Calculated properties

MgY2GeS6 (space group P-6m2, no. 187) by DFT-PBE => formation energy -1.22 eV/atom
Fe3Co2Pt (space group P-3m1) by DFT-PBE => formation energy -0.04 eV/atom
ordered In0.5Ga0.5Te (space group P-3m1, no. 164) by PBE+D3(BJ) => formation energy -0.26 eV/atom
In4GaAlAs6 (space group P3m1, no. 156) by RPBE (remark: doubtful: it includes the strain energy of another functional's geometry) => formation energy -0.26 eV/atom
PbSi3C2Ge2 (space group Pmm2, no. 25) by DFT-PBEsol => formation energy 0.38 eV/atom
NbSn2Se6 (space group C2/m, no. 12) by DFT (LDA) (remark: doubtful: it includes the strain energy of another functional's geometry) => formation energy -0.46 eV/atom
ordered Ga0.5Al0.5P (space group P-4m2, no. 115) by DFT (LDA) => formation energy -0.50 eV/atom
CsVMo2O8 (space group P-3m1, no. 164) by DFT-PBEsol => formation energy -2.20 eV/atom